GGA-PBE gives the (010) surface plane of CrO4Ta [Cmmm] (13.1 Å thick film) a density of states within about 0.2 eV of the Fermi energy of 0.106 states/eV per atom, a spin polarization near the Fermi level of 99.84 % and a highest spin moment of any atom of 2.815 Bohr magnetons.
GGA-PBEsol predicts that the (110) surface of Fe3Si [Fm-3m] (3.9 Å film) has a density of states within about 0.2 eV of the Fermi energy of 1.115 states/eV per atom, a spin polarization near the Fermi level of -43.10 % and a highest spin moment of any atom of 2.587 Bohr magnetons.
DFT-LDA predicts that the (10-10) surface plane of hcp Ni (4.3 Å thick film) has a density of states within about 0.2 eV of the Fermi energy of 2.119 states/eV per atom, a spin polarization near the Fermi level of -82.92 % and a highest spin moment of any atom of 0.772 Bohr magnetons.
r²SCAN gives a (10-10) film of Pd (ca. 14 Å thick, outermost palladium exchanged for ruthenium) a density of states within about 0.2 eV of the Fermi energy of 1.118 states/eV per atom, a spin polarization near the Fermi level of -55.96 % and a highest spin moment of any atom of 2.474 Bohr magnetons.